Simulation summary

compound, space group, functional, calculated density [g/cm³], decomposition energy ΔEd (compound minus competing phases) [meV per atom], cohesive energy [eV atom⁻¹], D(EF) [per eV per atom], experiment
PdSe2 (palladium diselenide), C2/m, r²SCAN+rVV10, 6.43, 79, 3.53, 0.36, "PdSe2 (distorted pyrite-type orthorhombic, Pbca): density = 6.77 g/cm³"